Simulation summary

According to HSE06 on r2SCAN geometries, an O atom (bonded to 3 Ga at 1.85 to 1.93 Å) in amorphous In-Ga-Zn-O (In:Ga:Zn = 1:3:2) (defect-free, quenched sample 2) (remark: such values missed their lab check; a learned potential made the glass) has an electric quadrupole coupling constant C_Q of the O-17 nucleus of 6.39 MHz.
At the r2SCAN meta-GGA level, an O atom (bonded to 2 In and 2 Zn; 3.55 Å from the defect) at interstitial H (charge -1; as H on metal; nearest metals Zn at 1.7 Å, Zn at 1.8 Å, Zn at 1.9 Å, In at 3.3 Å and In at 3.3 Å) in amorphous In-Ga-Zn oxide (In:Ga:Zn = 5:1:3) (remark: such values missed their lab check; a learned potential made the glass; usually not the lowest form at this charge) shows an electric quadrupole coupling constant C_Q of the O-17 nucleus of 2.26 MHz and a quadrupolar asymmetry parameter ηQ of 0.41.
According to r2SCAN meta-GGA, an O atom (of a hydroxyl; neighbours Ga at 1.96 Å (which has 5 O), In at 2.15 Å (6 O); H at 0.995 Å; 1.0 Å from the defect) at interstitial H (charge +1; as a hydroxyl; nearest metals Ga at 2.4 Å, Ga at 2.5 Å, In at 2.5 Å, Ga at 2.8 Å and Ga at 2.9 Å) in amorphous In-Ga-O with In:Ga = 1:5 (remark: such values missed their lab check; a learned potential made the glass) has an electric quadrupole coupling constant C_Q of the O-17 nucleus of 5.35 MHz and a quadrupolar asymmetry parameter ηQ of 0.73.
According to HSE06 on r2SCAN geometries, an O atom (bonded to 4 In; 2.40 Å from the defect) at interstitial H (charge +1; as a hydroxyl; nearest metals In at 2.5 Å, In at 2.6 Å, Ga at 2.6 Å, In at 2.6 Å and In at 2.7 Å) in amorphous In-Ga-O with In:Ga = 2:1 (remark: such values missed their lab check; a learned potential made the glass) has an electric quadrupole coupling constant C_Q of the O-17 nucleus of 2.78 MHz.
According to r2SCAN meta-GGA, an O atom (bonded to 1 In and 3 Zn; 3.57 Å from the defect) at interstitial H (charge -1; as a hydroxyl; nearest metals Ga at 2.4 Å, Ga at 2.4 Å, Zn at 2.6 Å, Zn at 3.1 Å and Zn at 3.1 Å) in non-crystalline InGaZnO₄ (remark: such values missed their lab check; a learned potential made the glass; metals trap two of the electrons, and in HSE06 such forms are almost never as stable as charge +1; includes a lasting rearrangement of the glass) has an electric quadrupole coupling constant C_Q of the O-17 nucleus of 3.32 MHz and a quadrupolar asymmetry parameter ηQ of 0.85.
According to r2SCAN meta-GGA, an O atom (bonded to 4 Zn; 3.58 Å from the defect) at interstitial H (charge -1; as a hydroxyl; nearest metals Zn at 2.0 Å, Zn at 2.2 Å, Zn at 2.6 Å, In at 2.6 Å and Zn at 2.7 Å) in amorphous In-Zn-O with In:Zn = 1:3 (remark: such values missed their lab check; a learned potential made the glass; it may ionize in a larger cell; metals trap two of the electrons, and in HSE06 such forms are almost never as stable as charge +1) has an electric quadrupole coupling constant C_Q of the O-17 nucleus of -1.18 MHz and a quadrupolar asymmetry parameter ηQ of 0.41.
According to LAK on r2SCAN geometries, an O atom (bonded to 2 Ga; 3.73 Å from the defect) at an O vacancy holding one H (charge +1; as H on metal; the missing O was bonded to 2 In, 1 Ga and 1 Zn; nearest metals Ga at 1.9 Å, Zn at 2.5 Å, In at 2.7 Å, In at 3.1 Å and In at 3.6 Å) in amorphous In-Ga-Zn-O (In:Ga:Zn = 3:2:1) (remark: such values missed their lab check; a learned potential made the glass) has an electric quadrupole coupling constant C_Q of the O-17 nucleus of 5.20 MHz.
At the LAK on r2SCAN geometries level, an O atom (bonded to 3 In and 1 Zn at 2.07 to 2.20 Å) in amorphous In-Zn-O with In:Zn = 1:5 (defect-free, quenched sample 2) (remark: such values missed their lab check; a learned potential made the glass) shows an electric quadrupole coupling constant C_Q of the O-17 nucleus of 2.60 MHz.
According to LAK on r2SCAN geometries, an O atom (bonded to 1 In and 2 Ga; 3.60 Å from the defect) at an O vacancy (charge 0; the missing O was bonded to 2 In and 1 Ga; nearest metals Ga at 1.5 Å, In at 1.7 Å, In at 2.7 Å, Ga at 3.1 Å and Ga at 3.2 Å) in amorphous In-Ga oxide (In:Ga = 1:1) (remark: such values missed their lab check; a learned potential made the glass) has an electric quadrupole coupling constant C_Q of the O-17 nucleus of 4.33 MHz.
According to LAK on r2SCAN geometries, an O atom (bonded to 1 In and 2 Zn; 2.92 Å from the defect) at an O vacancy holding one H (charge -1; as H on metal; the missing O was bonded to 1 Ga and 3 Zn; nearest metals Zn at 1.7 Å, Zn at 1.8 Å, Zn at 2.3 Å, Ga at 2.8 Å and In at 3.5 Å) in amorphous In-Ga-Zn-O (In:Ga:Zn = 1:2:1) (remark: such values missed their lab check; a learned potential made the glass; metals trap two of the electrons, and in HSE06 such forms are almost never as stable as charge +1) has an electric quadrupole coupling constant C_Q of the O-17 nucleus of 3.70 MHz.
According to HSE06 on r2SCAN geometries, an O atom (bonded to 1 In, 1 Ga and 1 Zn; 3.19 Å from the defect) at an O vacancy holding one H (charge +1; as H on metal; the missing O was bonded to 2 In and 1 Zn; nearest metals In at 2.0 Å, Zn at 2.1 Å, In at 2.1 Å, Ga at 3.5 Å and In at 3.5 Å) in amorphous In-Ga-Zn-O (In:Ga:Zn = 4:2:3) (remark: such values missed their lab check; a learned potential made the glass) has an electric quadrupole coupling constant C_Q of the O-17 nucleus of 4.31 MHz.
At the r2SCAN meta-GGA level, an O atom (bonded to 3 In and 1 Ga; 3.09 Å from the defect) at an O vacancy holding one H (charge -1; as H on metal; the missing O was bonded to 3 In and 1 Ga; nearest metals Ga at 1.3 Å, In at 1.7 Å, In at 2.6 Å, In at 2.6 Å and In at 3.7 Å) in amorphous In-Ga-O with In:Ga = 3:1 (remark: such values missed their lab check; a learned potential made the glass; metals trap two of the electrons, and in HSE06 such forms are almost never as stable as charge +1) shows an electric quadrupole coupling constant C_Q of the O-17 nucleus of -2.71 MHz and a quadrupolar asymmetry parameter ηQ of 0.37.
At the LAK on r2SCAN geometries level, an O atom (bonded to 1 In and 3 Zn; 3.66 Å from the defect) at an O vacancy holding one H (charge +1; as H on metal; the missing O was bonded to 1 Ga and 2 Zn; nearest metals Zn at 1.9 Å, Ga at 1.9 Å, Zn at 2.3 Å, Zn at 3.5 Å and In at 3.6 Å) in amorphous In-Ga-Zn-O (In:Ga:Zn = 1:1:4) (remark: such values missed their lab check; a learned potential made the glass; the sign means little, as η is near 1) shows an electric quadrupole coupling constant C_Q of the O-17 nucleus of 2.25 MHz.
According to r2SCAN meta-GGA, an O atom (bonded to 2 In and 2 Zn; 3.98 Å from the defect) at interstitial H (charge -1; as H on metal; nearest metals In at 2.0 Å, In at 2.0 Å, Zn at 2.8 Å, In at 2.9 Å and In at 3.8 Å) in amorphous In-Zn-O with In:Zn = 1:1 (remark: such values missed their lab check; a learned potential made the glass; usually not the lowest form at this charge) has an electric quadrupole coupling constant C_Q of the O-17 nucleus of 1.93 MHz and a quadrupolar asymmetry parameter ηQ of 0.53.
According to r2SCAN meta-GGA, an O atom (bonded to 1 In and 2 Zn; 3.44 Å from the defect) at an O vacancy holding one H (charge -1; as H on metal; the missing O was bonded to 1 Ga and 2 Zn; nearest metals Zn at 1.6 Å, Ga at 1.6 Å, Zn at 2.2 Å, Zn at 2.6 Å and In at 3.3 Å) in amorphous In-Ga-Zn-O (In:Ga:Zn = 2:1:1) (remark: such values missed their lab check; a learned potential made the glass; the structure isn't a minimum in HSE06; it may ionize in a larger cell; metals trap two of the electrons, and in HSE06 such forms are almost never as stable as charge +1) has an electric quadrupole coupling constant C_Q of the O-17 nucleus of 4.65 MHz and a quadrupolar asymmetry parameter ηQ of 0.52.
According to r2SCAN meta-GGA, an O atom (bonded to 1 Ga and 3 Zn; 2.85 Å from the defect) at an O vacancy holding two H (charge +2; as one H on metal and a hydroxyl; the missing O was bonded to 2 Ga and 1 Zn; nearest metals Ga at 1.4 Å, Zn at 1.9 Å, Ga at 2.3 Å, Zn at 3.6 Å and Zn at 3.6 Å) in amorphous Ga-Zn-O with Ga:Zn = 1:5 (remark: such values missed their lab check; a learned potential made the glass; includes a lasting rearrangement of the glass) has an electric quadrupole coupling constant C_Q of the O-17 nucleus of 3.82 MHz and a quadrupolar asymmetry parameter ηQ of 0.10.
At the r2SCAN meta-GGA level, an O atom (bonded to 3 In and 1 Zn; 2.97 Å from the defect) at interstitial H (charge +1; as a hydroxyl; nearest metals Zn at 2.5 Å, In at 2.5 Å, In at 2.7 Å, In at 2.7 Å and In at 2.8 Å) in amorphous In-Zn-O with In:Zn = 1:2 (remark: such values missed their lab check; a learned potential made the glass) shows an electric quadrupole coupling constant C_Q of the O-17 nucleus of 2.58 MHz and a quadrupolar asymmetry parameter ηQ of 0.47.
According to LAK on r2SCAN geometries, an O atom (bonded to 4 In; 3.48 Å from the defect) at an O vacancy (charge +2; the missing O was bonded to 3 In; nearest metals In at 2.5 Å, In at 2.7 Å, In at 2.8 Å, In at 2.9 Å and In at 3.6 Å) in non-crystalline In₂O₃ (remark: such values missed their lab check; a learned potential made the glass) has an electric quadrupole coupling constant C_Q of the O-17 nucleus of 2.63 MHz.
At the LAK on r2SCAN geometries level, an O atom (bonded to 2 In, 1 Ga and 1 Zn; 2.78 Å from the defect) at an O vacancy holding one H (charge -1; as H on metal; the missing O was bonded to 2 In and 2 Ga; nearest metals Ga at 1.8 Å, Ga at 2.2 Å, In at 2.3 Å, In at 2.3 Å and Ga at 3.4 Å) in amorphous In-Ga-Zn-O (In:Ga:Zn = 4:1:1) (remark: such values missed their lab check; a learned potential made the glass; the structure isn't a minimum in HSE06; it may ionize in a larger cell; metals trap two of the electrons, and in HSE06 such forms are almost never as stable as charge +1) shows an electric quadrupole coupling constant C_Q of the O-17 nucleus of -1.75 MHz.
According to HSE06 on r2SCAN geometries, an O atom (bonded to 2 Ga and 2 Zn; 3.84 Å from the defect) at an O vacancy holding two H (charge +2; as one H on metal and a hydroxyl; the missing O was bonded to 3 Ga; nearest metals Ga at 1.6 Å, Ga at 2.0 Å, Ga at 2.3 Å, Zn at 3.1 Å and Ga at 3.2 Å) in amorphous Ga-Zn-O with Ga:Zn = 2:1 (remark: such values missed their lab check; a learned potential made the glass) has an electric quadrupole coupling constant C_Q of the O-17 nucleus of -2.46 MHz.
At the r2SCAN meta-GGA level, an O atom (bonded to 2 In and 1 Ga; 3.37 Å from the defect) at an O vacancy (charge 0; the missing O was bonded to 3 In; nearest metals In at 1.8 Å, In at 1.9 Å, In at 2.5 Å, In at 3.2 Å and Zn at 3.5 Å) in amorphous In-Ga-Zn-O (In:Ga:Zn = 2:1:2) (remark: such values missed their lab check; a learned potential made the glass) shows an electric quadrupole coupling constant C_Q of the O-17 nucleus of 3.66 MHz and a quadrupolar asymmetry parameter ηQ of 0.87.
According to LAK on r2SCAN geometries, an O atom (bonded to 2 Ga and 1 Zn; 3.77 Å from the defect) at an O vacancy (charge +2; the missing O was bonded to 1 Ga and 3 Zn; nearest metals Ga at 2.1 Å, Zn at 2.2 Å, Zn at 2.2 Å, Zn at 2.2 Å and Ga at 3.0 Å) in amorphous Ga-Zn-O with Ga:Zn = 1:1 (remark: such values missed their lab check; a learned potential made the glass; includes a lasting rearrangement of the glass; the sign means little, as η is near 1) has an electric quadrupole coupling constant C_Q of the O-17 nucleus of 5.35 MHz.
According to r2SCAN meta-GGA, an O atom (bonded to 2 In and 2 Zn at 1.95 to 2.18 Å) in amorphous In-Ga-Zn-O (In:Ga:Zn = 3:1:1) (defect-free, quenched sample 3) (remark: such values missed their lab check; a learned potential made the glass) has an electric quadrupole coupling constant C_Q of the O-17 nucleus of -2.11 MHz and a quadrupolar asymmetry parameter ηQ of 0.41.
According to HSE06 on r2SCAN geometries, an O atom (bonded to 3 In and 1 Zn at 1.91 to 2.27 Å) in amorphous In-Ga-Zn-O (In:Ga:Zn = 3:1:2) (defect-free, quenched sample 2) (remark: such values missed their lab check; a learned potential made the glass) has an electric quadrupole coupling constant C_Q of the O-17 nucleus of 2.51 MHz.
At the LAK on r2SCAN geometries level, an O atom (bonded to 3 In and 1 Zn; 3.16 Å from the defect) at interstitial H (charge -1; as H on metal; nearest metals In at 1.9 Å, In at 2.3 Å, Zn at 2.6 Å, Zn at 2.9 Å and In at 3.2 Å) in amorphous In-Zn oxide (In:Zn = 5:1) (remark: such values missed their lab check; a learned potential made the glass; usually not the lowest form at this charge) shows an electric quadrupole coupling constant C_Q of the O-17 nucleus of 1.42 MHz.
According to LAK on r2SCAN geometries, an O atom (bonded to 3 In and 1 Zn; 2.46 Å from the defect) at an O vacancy holding two H (charge +2; as one H on metal and a hydroxyl; the missing O was bonded to 3 In; nearest metals In at 1.8 Å, In at 2.3 Å, In at 2.3 Å, In at 3.2 Å and In at 3.6 Å) in amorphous In-Ga-Zn-O (In:Ga:Zn = 10:1:1) (remark: such values missed their lab check; a learned potential made the glass) has an electric quadrupole coupling constant C_Q of the O-17 nucleus of 1.75 MHz.
At the r2SCAN with semicore states level, an O atom (bonded to 1 In, 1 Ga and 2 Zn at 1.88 to 2.25 Å) in amorphous In-Ga-Zn-O (In:Ga:Zn = 1:3:6) (defect-free, quenched sample 2) (remark: such values missed their lab check; a learned potential made the glass) shows an electric quadrupole coupling constant C_Q of the O-17 nucleus of -2.25 MHz.
According to LAK on r2SCAN geometries, an O atom (bonded to 2 In and 2 Ga at 1.89 to 2.47 Å) in amorphous In-Ga-Zn-O (In:Ga:Zn = 2:2:1) (defect-free, quenched sample 4) (remark: such values missed their lab check; a learned potential made the glass) has an electric quadrupole coupling constant C_Q of the O-17 nucleus of 2.87 MHz.